Calculated properties

When Li2LaBiSe4 [P2/m] is calculated with DFT-r2SCAN, the Se–neighbour distance averaged over the 6 closest atoms is 2.934 Å. When ordered In3Se0.5S1.5 [No. 6] is calculated with DFT-r2SCAN, the Se–neighbour distance averaged over the 6 closest atoms is 2.970 Å and the S–neighbour distance averaged over the 6 closest atoms is 2.902 Å. When Al3Te2Se [C2/m] is calculated with DFT-r2SCAN, the Se–neighbour distance averaged over the 6 closest atoms is 2.793 Å. We ran DFT-HSE06 on Mg2Cd2SeS3 [No. 44] and found that its Se–neighbour distance averaged over the 6 closest atoms is 2.730 Å. When AcLaTl2Se4 [No. 10] is calculated with DFT-HSE06, the Se–neighbour distance averaged over the 6 closest atoms is 3.236 Å. We ran DFT-r2SCAN on BaSr2CaSe4 [No. 10] and found that its Se–neighbour distance averaged over the 6 closest atoms is 3.150 Å. We ran DFT-PBEsol on Ag3In3TeSe5 [No. 8] and found that its Se–neighbour distance averaged over the 6 closest atoms is 2.805 Å and its Te–neighbour distance averaged over the 6 closest atoms is 2.913 Å. We ran r2SCAN+D3(BJ) on In2Sb2SeSTe4 [No. 8] and found that its Se–neighbour distance averaged over the 6 closest atoms is 2.975 Å and its S–neighbour distance averaged over the 6 closest atoms is 2.949 Å. When Zr8SeS3 [Imm2] is calculated with DFT-r2SCAN, the Se–neighbour distance averaged over the 6 closest atoms is 2.730 Å. When Ca2Sn4Se5S [No. 65] is calculated with DFT-PBEsol, the Se–neighbour distance averaged over the 6 closest atoms is 2.961 Å. We ran DFT-HSE06 on La3Tl3S3TeSe2 [No. 8] and found that its Se–neighbour distance averaged over the 6 closest atoms is 3.166 Å and its Te–neighbour distance averaged over the 6 closest atoms is 3.285 Å. We ran DFT-r2SCAN on Pb4Sn2S2Te3Se [No. 5] and found that its Se–neighbour distance averaged over the 6 closest atoms is 3.137 Å and its Te–neighbour distance averaged over the 6 closest atoms is 3.219 Å. We ran DFT-r2SCAN on Sr4PbTe4Se [No. 8] and found that its Se–neighbour distance averaged over the 6 closest atoms is 3.222 Å and its Te–neighbour distance averaged over the 6 closest atoms is 3.320 Å. When Pb6SeSTe4 [No. 12] is calculated with DFT-HSE06, the Se–neighbour distance averaged over the 6 closest atoms is 3.103 Å and the S–neighbour distance averaged over the 6 closest atoms is 3.042 Å. When Sc3SeS2 [No. 63] is calculated with DFT-r2SCAN, the Se–neighbour distance averaged over the 6 closest atoms is 2.722 Å. When Sr4SeSBr4 [C2/m] is calculated with HSE06+D3, the Se–neighbour distance averaged over the 6 closest atoms is 3.123 Å and the S–neighbour distance averaged over the 6 closest atoms is 3.079 Å. When Sc6As3TeSe2 [C2/m] is calculated with DFT-r2SCAN, the Se–neighbour distance averaged over the 6 closest atoms is 2.828 Å and the Te–neighbour distance averaged over the 6 closest atoms is 2.925 Å. When CaMg2Se2S [No. 44] is calculated with DFT-r2SCAN, the Se–neighbour distance averaged over the 6 closest atoms is 2.803 Å. We ran DFT-r2SCAN on K3La3S3Te2Se [No. 8] and found that its Se–neighbour distance averaged over the 6 closest atoms is 3.236 Å and its Te–neighbour distance averaged over the 6 closest atoms is 3.325 Å.